{"compound": "La3BeTiS7", "space_group": "P63", "method": "r2SCAN shifted to the HSE06 gap", "theoretical absorption onset relative to the band gap [eV]": 0.01, "direct absorption onset at α = 10 μm⁻¹ [eV]": 1.66, "theoretical maximum power conversion efficiency of a 0.5 μm thick solar cell from direct absorption [%]": 27.3}
{"compound": "monoclinic AuPS2", "space_group": "Pm", "method": "r2SCAN+rVV10 shifted to the HSE06 gap", "theoretical absorption onset relative to the band gap [eV]": 0.35, "direct absorption onset at α = 10 μm⁻¹ [eV]": 2.84, "absorption coefficient at 589 nm from direct transitions [per μm]": 0.83, "theoretical maximum power conversion efficiency of a 0.5 μm thick solar cell from direct absorption [%]": 16.7}
{"compound": "orthorhombic In2O3", "space_group": "Pnma", "method": "r2SCAN shifted to the HSE06 gap", "theoretical absorption onset relative to the band gap [eV]": 0.25, "direct absorption onset at α = 10 μm⁻¹ [eV]": 3.14, "absorption coefficient at 589 nm from direct transitions [per μm]": 2.5, "theoretical maximum power conversion efficiency of a 0.5 μm thick solar cell from direct absorption [%]": 20.5}
{"compound": "Li3PuS3", "space_group": "R-3", "method": "r2SCAN shifted to the HSE06 gap", "theoretical absorption onset relative to the band gap [eV]": 0.20, "direct absorption onset at α = 10 μm⁻¹ [eV]": 4.12, "absorption coefficient at 589 nm from direct transitions [per μm]": 0.00, "theoretical maximum power conversion efficiency of a 0.5 μm thick solar cell from direct absorption [%]": 10.3}
{"compound": "triclinic AuPuI6", "space_group": "P-1", "method": "r2SCAN+rVV10 shifted to the HSE06 gap", "theoretical absorption onset relative to the band gap [eV]": 0.14, "direct absorption onset at α = 10 μm⁻¹ [eV]": 1.51, "theoretical maximum power conversion efficiency of a 0.5 μm thick solar cell from direct absorption [%]": 28.6}
{"compound": "monoclinic BiInTeS2", "space_group": "P21/m", "method": "r2SCAN+rVV10 shifted to the HSE06 gap", "theoretical absorption onset relative to the band gap [eV]": 0.40, "direct absorption onset at α = 10 μm⁻¹ [eV]": 2.23, "absorption coefficient at 589 nm from direct transitions [per μm]": 3.5, "theoretical maximum power conversion efficiency of a 0.5 μm thick solar cell from direct absorption [%]": 17.7}
{"compound": "orthorhombic SrTbCuSe3", "space_group": "Cmcm", "method": "r2SCAN shifted to the HSE06 gap", "remark": "4f levels left out", "theoretical absorption onset relative to the band gap [eV]": 0.69, "direct absorption onset at α = 10 μm⁻¹ [eV]": 3.52, "absorption coefficient at 589 nm from direct transitions [per μm]": 0.028, "theoretical maximum power conversion efficiency of a 0.5 μm thick solar cell from direct absorption [%]": 10.2}
{"compound": "monoclinic Ga2TeSe2", "space_group": "Cc", "method": "r2SCAN+rVV10 shifted to the HSE06 gap", "theoretical absorption onset relative to the band gap [eV]": 0.12, "direct absorption onset at α = 10 μm⁻¹ [eV]": 2.32, "absorption coefficient at 589 nm from direct transitions [per μm]": 6.6, "theoretical maximum power conversion efficiency of a 0.5 μm thick solar cell from direct absorption [%]": 27.8}